DFT results

Ba2Bi2O2Se3 in C2/m, no. 12 by PBEsol (remark: doubtful) → harmonic mean of the directional hole effective masses 0.568 m₀
VS2 in P-3m1, no. 164, nanosheet, 3 layers by r2SCAN → work function 5.62 eV